Calculated properties

According to HSE06@PBE, the (010) surface of LiSbSe2 (P21/m) (17.2 Å film) (remark: doubtful: the step to a band edge, which was taken from another method's bands, may not hold here) has an ionization potential (IP) of 5.12 eV.

At the MACE-MPA-0 (machine-learned potential) level, Ti<sub>3</sub>Ni<sub>3</sub>CdSi<sub>2</sub> (Amm2, no. 38) shows a formation energy from the elements of -0.48 eV/atom.

According to r²SCAN, the (010) surface of W<sub>5</sub>Mo (Cmmm, no. 65) (slab thickness = 6.7 Å) has a WF of 4.91 eV.

At the r²SCAN level, PbMgSe<sub>2</sub> (R-3m, no. 166) shows a computed smallest direct gap of 1.422 eV.